When hexagonal LaRh3Sn2 [P6mm, No. 183] is calculated with r²SCAN, the EFG Vzz (La) is 19.2 ×10²¹ V/m², the (Vxx − Vyy)/Vzz at the La site is 0.00, the La quadrupolar coupling constant CQ (absolute value) is 95.5 MHz, the La NQR frequency ν_NQR (highest line) is 20.5 MHz, the EFG Vzz (Rh) is -4.74 ×10²¹ V/m² and the (Vxx − Vyy)/Vzz at the Rh site is 0.75.

When monoclinic U4Pd11Ga20 [C2/m, No. 12] is calculated with r²SCAN, the magnitude of the U spin magnetic moment with spin-orbit coupling is 2.25 Bohr magnetons.

When orthorhombic TbPtSn [Pnma, No. 62] is calculated with r²SCAN, the EFG Vzz (Sn) is 10.9 ×10²¹ V/m² and the (Vxx − Vyy)/Vzz at the Sn site is 0.06.

When orthorhombic Y2RhIrSi2 [Pmc21, No. 26] is calculated with r²SCAN, the R at λ = 450 nm is 41 %, the R at λ = 550 nm is 44 %, the R at λ = 633 nm is 41 % and the R at λ = 650 nm is 42 %.

We ran r²SCAN on hexagonal Mg2RhGe [P63/mmc, No. 194] and found that its bulk modulus B is 96 GPa.

When monoclinic CsPO2S [P21/c, No. 14] is calculated with r2SCAN+SOC, the magnitude of the valence-band spin splitting is 0.00 meV, the valence-band spin-splitting coefficient α is 0.00 eV Å, the spin splitting ΔCB is 0.00 meV and the conduction-band spin-splitting coefficient α is 0.00 eV Å.

We ran r²SCAN on tetragonal AcCuGa6 [P4/mmm, No. 123] and found that its unscreened Drude plasma energy is 4.84 eV, its minimum Drude plasma frequency over polarization directions is 3.69 eV, its lowest plasmon frequency is 13.69 eV, its −ε1/ε2 at 633 nm is 0.02, its solar absorptance at zero transmittance is 34 % and its daylight transmission at 10 nm thickness is 16 %.

We ran HSE06 on Fr2HBr [R-3m] and found that its calculated band gap Eg is 3.65 eV.